DFT results

chlorinated (-111) face of monoclinic-phase HfO2 with 2.3 singly coordinated and 6.9 bridging Cl ligands per nm², reaction Cl* + Hf(NEtMe)4 → NEtMe* + HfCl(NEtMe)3 (Hf(NEtMe)4 = tetrakis(ethylmethylamido)hafnium), 1.31 nm² supercell, gas pressure 10 Pa / transition-state theory on optB88-vdW//r²SCAN+rVV10 (remark: r2SCAN+rVV10 missed its lab check on sticking probabilities; includes the strain of a crowded layer) / log10(net TOF / s⁻¹) at 150 °C, without competing reactions -12.4 / log10(net TOF / s⁻¹) at 250 °C, without competing reactions -11.1 / log10(net TOF / s⁻¹) at 350 °C, without competing reactions -10.3 / log10(net TOF / s⁻¹) at 450 °C, without competing reactions -9.6
clean TiN(100), reaction [C3H4F3S]* + Ru(tmm)(CO)3 → [C3H4F3S]Ru(tmm)(CO)2* + CO (Ru(tmm)(CO)3 = tricarbonyl(trimethylenemethane)ruthenium) at a full inhibitor layer of CF3C2H4SH (bound by CF3C2H4SH → C3H4SF3* + ½ H2; 5.6 per nm²), less one molecule per cell,, A = 1.78 nm² per cell / optB88-vdW//r²SCAN+rVV10 (remark: not checked against measurements; from a constrained structure, not a true saddle; its electronic state is in doubt) / activation energy from the adsorbed state 4.71 eV